Calculations on Tb2Co2I (P63/mmc, No. 194) with r²SCAN yield an unscreened Drude plasma energy of 2.48 eV, a minimum unscreened ħω_p over polarizations of 1.16 eV, a first (lowest) plasmon energy of 14.84 eV, an αs (opaque sample) of 55 %, a visible light transmission (VLT) through a 10 nm film of 33 % and a width of the hyperbolic frequency range of 0.00 eV.

With r²SCAN, we obtain for Pd5Pt6Cu (Immm, No. 71) an unscreened Drude plasma energy of 5.17 eV, a minimum unscreened ħω_p over polarizations of 4.68 eV, a plasmonic quality factor −ε1/ε2 at 633 nm of 1.1, an αs (opaque sample) of 22 %, a visible light transmission (VLT) through a 10 nm film of 20 % and a width of the hyperbolic frequency range of 0.00 eV.

With r²SCAN, we obtain for Pd6Sb2Se (P-62m) an unscreened Drude plasma energy of 4.36 eV, a first (lowest) plasmon energy of 13.77 eV, a plasmonic quality factor −ε1/ε2 at 633 nm of 0.19, an αs (opaque sample) of 39 %, a visible light transmission (VLT) through a 10 nm film of 30 % and a width of the hyperbolic frequency range of 0.00 eV.

Calculations on Na3Ba(O2)4 (I4/mmm, No. 139) with r²SCAN yield an unscreened Drude plasma energy of 1.54 eV, a minimum unscreened ħω_p over polarizations of 0.92 eV, a first (lowest) plasmon energy of 1.89 eV, a width of the transparency window above the plasmon of 8.04 eV, an αs (opaque sample) of 58 % and a visible light transmission (VLT) through a 10 nm film of 100 %.

Calculations on La2CuAl2 (C2/m) with r²SCAN yield an unscreened Drude plasma energy of 2.75 eV, a minimum unscreened ħω_p over polarizations of 2.24 eV, a first (lowest) plasmon energy of 12.26 eV, a plasmonic quality factor −ε1/ε2 at 633 nm of 0.14, an αs (opaque sample) of 39 % and a visible light transmission (VLT) through a 10 nm film of 20 %.

With r²SCAN, we obtain for Mg3Al (Pm-3m, No. 221) an unscreened Drude plasma energy of 7.87 eV, a first (lowest) plasmon energy of 12.14 eV, a plasmonic quality factor −ε1/ε2 at 633 nm of 1.5, an αs (opaque sample) of 14 %, a visible light transmission (VLT) through a 10 nm film of 17 % and an interband ε2 averaged over 800–2500 nm of 53.

With r²SCAN, we obtain for Rh4PtIn5 (P4/mmm) an unscreened Drude plasma energy of 4.80 eV, a minimum unscreened ħω_p over polarizations of 4.50 eV, a first (lowest) plasmon energy of 11.90 eV, a plasmonic quality factor −ε1/ε2 at 633 nm of 0.09, an αs (opaque sample) of 43 % and a visible light transmission (VLT) through a 10 nm film of 36 %.

Calculations on La2Rh3CuAl4 (P-4m2, No. 115) with r²SCAN yield an unscreened Drude plasma energy of 4.29 eV, a minimum unscreened ħω_p over polarizations of 3.06 eV, a first (lowest) plasmon energy of 13.82 eV, a plasmonic quality factor −ε1/ε2 at 633 nm of 0.29, an αs (opaque sample) of 36 % and a visible light transmission (VLT) through a 10 nm film of 26 %.

With r²SCAN, we obtain for CuNb3Se6 (P63/mcm, No. 193) an unscreened Drude plasma energy of 2.47 eV, a minimum unscreened ħω_p over polarizations of 1.23 eV, a first (lowest) plasmon energy of 20.52 eV, an αs (opaque sample) of 64 %, a visible light transmission (VLT) through a 10 nm film of 31 % and a width of the hyperbolic frequency range of 0.00 eV.

Calculations on MgSn2 (Fddd, No. 70) with r²SCAN yield an unscreened Drude plasma energy of 7.12 eV, a minimum unscreened ħω_p over polarizations of 6.16 eV, a first (lowest) plasmon energy of 13.20 eV, a plasmonic quality factor −ε1/ε2 at 633 nm of 0.89, an αs (opaque sample) of 18 % and a visible light transmission (VLT) through a 10 nm film of 10 %.

Calculations on Mg14CuAl (P-6m2, No. 187) with r²SCAN yield an unscreened Drude plasma energy of 5.36 eV, a minimum unscreened ħω_p over polarizations of 5.27 eV, a first (lowest) plasmon energy of 11.38 eV, a plasmonic quality factor −ε1/ε2 at 633 nm of 2.7, an αs (opaque sample) of 13 % and a visible light transmission (VLT) through a 10 nm film of 21 %.

Calculations on ScPtCuAu (I-4m2, No. 119) with r²SCAN yield an unscreened Drude plasma energy of 4.84 eV, a minimum unscreened ħω_p over polarizations of 4.29 eV, a first (lowest) plasmon energy of 11.20 eV, an interband absorption edge of 0.55 eV, an αs (opaque sample) of 44 % and a visible light transmission (VLT) through a 10 nm film of 17 %.

With r²SCAN, we obtain for Y2Pd4GaGe3 (P-4m2, No. 115) an unscreened Drude plasma energy of 4.87 eV, a minimum unscreened ħω_p over polarizations of 3.95 eV, a first (lowest) plasmon energy of 14.76 eV, a plasmonic quality factor −ε1/ε2 at 633 nm of 0.48, an αs (opaque sample) of 38 % and a visible light transmission (VLT) through a 10 nm film of 38 %.

Calculations on VFe4Rh (F-43m, No. 216) with r²SCAN yield an unscreened Drude plasma energy of 3.29 eV, a first (lowest) plasmon energy of 9.49 eV, a plasmonic quality factor −ε1/ε2 at 633 nm of 0.05, an αs (opaque sample) of 38 %, a visible light transmission (VLT) through a 10 nm film of 17 % and an interband ε2 averaged over 800–2500 nm of 51.

With r²SCAN, we obtain for Y4GeS3 (I4/mmm, No. 139) an unscreened Drude plasma energy of 4.64 eV, a minimum unscreened ħω_p over polarizations of 4.41 eV, a first (lowest) plasmon energy of 17.22 eV, an αs (opaque sample) of 53 %, a visible light transmission (VLT) through a 10 nm film of 54 % and a width of the hyperbolic frequency range of 0.00 eV.

Calculations on LaPdPtGa (P-6m2, No. 187) with r²SCAN yield an unscreened Drude plasma energy of 4.64 eV, a minimum unscreened ħω_p over polarizations of 3.54 eV, a first (lowest) plasmon energy of 12.18 eV, a plasmonic quality factor −ε1/ε2 at 633 nm of 0.35, an αs (opaque sample) of 40 % and a visible light transmission (VLT) through a 10 nm film of 43 %.